First-principles data

Q: What does PET-OMat-S (machine-learned potential) give for MoNb$_4$Si (Cmmm)?
A: The transverse speed of sound in a polycrystal is 2.579 km/s and the elastic Debye temperature is 336.5 K.

Task: estimate the DFT (r2SCAN) result for ordered Mg$_{0.25}$Cd$_{0.75}$Se$_{0.25}$Te$_{0.75}$ (Amm2).
Answer: transverse speed of sound in a polycrystal 1.656 km/s and elastic Debye temperature 172.4 K